Calculated properties

r2SCAN run on tetragonal CdZn4S4Se in I-4m2 finished: calculated min. direct gap = 2.092 eV